Computed values

beta-cristobalite-type germanium dioxide [I-42d, No. 122], +2% isotropic strain within the (001) plane; r²SCAN; strain energy: 0.873 meV per atom; mean biaxial stress (tension positive): 0.703 GPa
NaZn2GaO4 [I-42m, No. 121], +2% isotropic strain within the (110) plane; PBEsol+U; strain energy: 4.731 meV per atom; mean biaxial stress (tension positive): 3.495 GPa
tantalum pentoxide (Ta2O5) [Pmmn, No. 59], uniaxial strain ε = -1.5% along [010]; PBEsol; strain energy: 2.391 meV per atom; uniaxial stress (tension positive): -3.697 GPa
cadmium diarsenide (CdAs2) [I4122, No. 98], uniaxial strain ε = +1.6% along [001]; r²SCAN; strain energy: 1.325 meV per atom; uniaxial stress (tension positive): 1.045 GPa
wurtzite SiGe [P63mc], +2.4% biaxial strain in the (0001) plane; GFN1-xTB (tight binding); strain energy: 12.79 meV per atom; mean biaxial stress (tension positive): 3.514 GPa
GaAl2N3 [P63mc, No. 186], -0.5% isotropic strain within the (0001) plane; r²SCAN; strain energy: 0.944 meV per atom; mean biaxial stress (tension positive): -2.461 GPa
ZrSn2S4Se2 [P3m1, No. 156], +3% [11-20] uniaxial strain, lateral dimensions fixed; r2SCAN+D3(BJ); strain energy: 8.037 meV per atom; uniaxial stress (tension positive): 3.466 GPa
Pt2Mo-type VNi2 [Immm, No. 71], +1.6% isotropic strain within the (010) plane; MEAM (force field) (remark: doubtful: it relaxed to a cell whose proportions differ from the given one's by over 8%); strain energy: 9.268 meV per atom; mean biaxial stress (tension positive): 7.240 GPa
Rb3Al2GaBi3H3 [R3, No. 146], uniaxial strain ε = +3% along [1-100]; PBEsol; strain energy: 3.302 meV per atom; uniaxial stress (tension positive): 1.272 GPa
Mg2Cu3S4Te [R3m], -3% uniaxial strain along [0001]; PET-OMat-S (machine-learned potential); strain energy: 4.665 meV per atom; uniaxial stress (tension positive): -2.328 GPa
BeZn4SeTe4 [Imm2, No. 44], +1.5% biaxial strain in (001), no Poisson relaxation; r²SCAN; strain energy: 4.251 meV per atom; mean biaxial stress (tension positive): 1.678 GPa
Cd5S4Se [Cm, No. 8], uniaxial strain ε = +3% along [010]; PBEsol; strain energy: 3.382 meV per atom; uniaxial stress (tension positive): 1.432 GPa